| Crystal | Symmetry | System | Functional | Remark | Result |
|---|---|---|---|---|---|
| In7GaP8 | Cm | - | r2SCAN | - | lattice constant a 27.13 Å; lattice constant b 4.135 Å; lattice constant c 7.170 Å |
| tetragonal Ag1 Cd2 Ga1 Se4 (1 0 0) | I-42m, no. 121 | film thickness 12.0 Å | r2SCAN | - | surface energy 0.6 J/m2 |
| AcAt3 | P63/m | - | HSE06 | - | calculated smallest direct gap 3.226 eV; hole mass (harmonic mean over directions) 0.560 m_e |
| trigonal Al1 As1 In2 P2 | P3m1, no. 156 | neutral antisite Al on the In sublattice (site 3 of 4), relative to the pure elements, supercell of 48 atoms | PBEsol | - | defect formation energy -0.7 eV |
| orthorhombic Al1 Ga5 Sb6 | Pmm2, no. 25 | neutral O interstitial defect, relative to the pure elements, supercell of 24 atoms | HSE06 | doubtful: it includes the strain energy of another functional's geometry | defect formation energy -1.9 eV |
| cubic double perovskite Sr2AlTaO6 | - | Pt incorporated on the Ta sublattice, 1 in every 4 substituted | HSE06 | - | net spin moment of the cell 1 μB; largest spin moment on one atom 0.445 μB |
| orthorhombic Ir1 Pd3 Sc2 Si4 | C222, no. 21 | In incorporated on the Pd sublattice (4-fold site), 1 in every 9 substituted | MS-B86bl | - | density of states within about 0.4 eV of the Fermi level 0.421 states/eV per atom |
| orthorhombic Al2 Ca2 O5 | Ima2, no. 46 | Cd incorporated on the Al sublattice (4-fold site), 1 in every 8 substituted | HSE06 | - | substitution energy 8.1 eV |
| tetragonal Bi1 Ga1 In4 Sn2 | P-4m2, no. 115 | - | PBEsol+D3 | doubtful: it includes the strain energy of another functional's geometry | energy of formation 0.0 eV/atom |
| SrMgPdSi2 | I-4m2 | neutral Pd-on-Si antisite, 25-atom cell | r2SCAN+rVV10 | - | density of states within about 0.4 eV of the Fermi level 0.364 states/eV per atom |
| BaAgO2 | P4/mmm | neutral Ag vacancy, 32-atom cell | r2SCAN | - | mean outward shift of the defect site's first shell of neighbours 0.153 Å; largest shift of a host atom 0.153 Å |
| tetragonal Au4 Cu4 Ge1 (0 0 1) | I4/mmm, no. 139 | film thickness 7.5 Å | PBEsol | - | calculated band gap 0.0 eV |
| AlB2 | - | (10-11) film, about 10 Å thick, with In for the outermost Al | HSE06 | - | density of states within about 0.2 eV of the Fermi level 0.106 states/eV per atom |
| orthorhombic Mo1 Se1 Te1 | Pnnm, no. 58 | two-dimensional structure, 2L | OFR2 | - | electron affinity 3.8 eV |
| orthorhombic Al2 Ga1 In1 P4 | Pmm2, no. 25 | Si incorporated on the Ga sublattice, 1 in every 4 substituted | HSE06 | doubtful: it includes the strain energy of another functional's geometry | substitution energy 1.8 eV |
| FePt2Cu | Pmmm | Ni substituting for Fe, 1 in 8 | r2SCAN | - | density of states within about 0.4 eV of the Fermi level 0.520 states/eV per atom; spin polarisation near the Fermi level 2.85 %; net spin moment of the cell 2.821 μB; largest spin moment on one atom 3.527 μB |
| monoclinic F6 In1 Ti1 Tl1 (0 1 0) | Cm, no. 8 | film thickness 12.1 Å | r2SCAN+rVV10+SOC | doubtful: it includes the strain energy of another functional's geometry | surface energy 0.2 J/m2 |
| tetragonal Au1 Ba2 Ca1 | P4/mmm, no. 123 | Zn incorporated on the Au sublattice, 1 in every 8 substituted | PET-OMat-S (machine-learned potential) | - | substitution energy 1.1 eV |
| Al3 Pt1 Ru2 | - | (101) thin film, approximately 11 Å thick, {310} in cubic notation, with copper replacing the outermost aluminum | r2SCAN | - | work function 4.3 eV |
| Cu1 In1 Mg1 Ti1 | - | (110) thin film, thickness of about 11 Å, with substitution of the outermost In by Ga | PBEsol | - | mean distance to the nearest neighbour 2.650 Å; height between the outermost atoms 8.916 Å; distance from a replaced site to the nearest atom of the rest of the film 2.810 Å |
| trigonal C1 Hf2 N2 V1 | P3m1, no. 156 | Zr incorporated on the Hf sublattice (next to 6 N), 1 in every 8 substituted | BEEF-vdW | doubtful: it includes the strain energy of another functional's geometry | substitution energy 0.1 eV |
| monoclinic Ni2 Pd1 Se2 | C2/m, no. 12 | Pt incorporated on the Ni sublattice, 1 in every 16 substituted | HSE06 | doubtful: it includes the strain energy of another functional's geometry | substitution energy 0.3 eV |
| Al2 Cu2 Ni1 | - | (0001) thin film, roughly 10 angstroms thick, using the ordered phase's crystallographic axes, outermost aluminum atoms replaced by magnesium | HSE12s | - | calculated band gap 0.0 eV |
| orthorhombic C2 Hf4 N3 Ti1 (0 1 0) | Immm, no. 71 | film thickness 9.0 Å | HSE06 | - | density of states within about 0.2 eV of the Fermi level 0.179 states/eV per atom |
| orthorhombic O5 Ti1 V2 (0 0 1) | Cmcm, no. 63 | film thickness 9.7 Å | r2SCAN+D3(BJ)-ATM | doubtful: it includes the strain energy of another functional's geometry | surface energy 1.3 J/m2 |
| orthorhombic Ag2 F7 K3 | Ccce, no. 68 | Au incorporated on the Ag sublattice, 1 in every 4 substituted | vdW-DF2 | - | density of states within about 0.4 eV of the Fermi level 0.240 states/eV per atom |
| cubic Hg1 K1 Te1 Tl1 | F-43m, no. 216 | - | PBEsol | - | hole mass (harmonic mean over directions) 0.771 m_e; shear modulus (Hill average) 4.58 GPa; Young's modulus (Hill average) 12.88 GPa; elastic constant C11 31.10 GPa; elastic constant C12 18.87 GPa |
| monoclinic Bi1 O3 Sc1 | P2_1/c, no. 14 | - | HISS | - | calculated smallest direct gap 4.543 eV |
| orthorhombic Mg1 O3 V1 (0 1 0) | Cmcm, no. 63 | film thickness 15.2 Å | HSE06 | - | net moment 0.2 μB/atom |
| tetragonal Cu4 Ir1 Ni1 (1 0 1) | P4/mmm, no. 123 | film thickness 10.1 Å | r2SCAN | - | work function 4.7 eV |
| CaY2Au3 | P4/mmm | (101) surface, 10.1 Å film | rVV10 | - | work function 3.7 eV |
| triclinic Mo3 S3 Te5 V1 | P1, no. 1 | neutral S self-interstitial, 24 atoms/cell | r2SCAN | doubtful: the cells may differ in a second way, such as a distortion that only some of them made, so their differences needn't come from the stated change | density of states within about 0.4 eV of the Fermi level 0.303 states/eV per atom |